Computed values

At the r2SCAN level, La2Fe2Si2C (C2/m) shows a magnetization M of 0.0 μB/atom.
According to r2SCAN, HfTa3Ga2 (Fmm2, no. 42) has a heat of formation of -0.4 eV/atom.
According to r²SCAN+rVV10, Cu2Ga2TeSe3 (C2, no. 5) has a mass density of 5.74 g/cm^3, a formation energy with respect to competing phases of 14 meV/atom and an atomisation energy per atom of 3.59 eV/atom.
According to r2SCAN, Mg17Zn9MoO27 (R3m, no. 160) (remark: the magnetic order is undecided) has a magnetization M of 0.0 μB/atom.
At the r2SCAN level, the (01-15) Sr3Sc4O9 surface (R3, no. 146) shows a surface energy of 1.2 J/m^2.
At the r2SCAN level, Ir2BeAl (Fm-3m, no. 225) shows a magnetization M of 0.0 μB/atom.
At the r2SCAN level, the (101) Ir3Si surface (I4/mcm, no. 140) shows a surface energy of 2.5 J/m^2.
According to r2SCAN, Ti2AgBe2 (P4/mbm, no. 127) (without spin polarization) has a mass density of 5.50 g/cm^3, an atomisation energy per atom of 4.06 eV/atom and a density of states at the Fermi level of 0.59 per eV per atom.
At the r²SCAN+U level, Co2AlO4 (Imma, no. 74) shows a calculated band-gap energy of 2.3 eV.
According to r²SCANh, Ag8Cd4ZrSi3S16 (I-4m2, no. 119) has a magnetization M of 0.0 μB/atom.
At the r2SCAN level, cubic perovskite BaSnO3 shows a mass density of 7.15 g/cm^3, a formation energy with respect to competing phases of -35 meV/atom and an atomisation energy per atom of 5.20 eV/atom. As measured, BaSnO3 (Pm-3m) has a density of 7.232 g/cm³ (perovskite type, X-ray cell volume).
According to r²SCAN+U, V3MoO6 (Ia-3, no. 206) has a heat of formation of -2.4 eV/atom.
At the the Bethe-Salpeter equation (on r²SCAN's bands) level, ZrO2 (Pca21, no. 29) shows a BSE binding energy of the lowest singlet exciton of 0.602 eV, an energy offset ΔE of the lowest optically bright exciton from the lowest singlet state of 44 meV, an E(first non-dark singlet) − E(S1) of 15 meV, a first bright exciton's total oscillator strength of 0.61 per nm³, an oscillator strength f of the lowest-energy bright exciton, maximized over light polarization of 1.8 per nm³ and an E(S1) − E(T1) of 53.0 meV.
At the the study of a defect (r²SCAN, along one configuration coordinate) level, a B-for-Si substitution (B_Si) in alpha-quartz SiO2 shows a defect electron-phonon coupling strength (Huang-Rhys S) of 14.9 and a room-temperature spectral width of the acceptor emission of 0.952 eV.
According to r2SCAN, the (001) LaMg6Zn2 surface (P4/mmm, no. 123) has a surface energy of 0.8 J/m^2.
According to RPBE, the (110) Cu2HfSn surface (Fm-3m, no. 225) has a RPBE adsorption energy of N of -1.71 eV.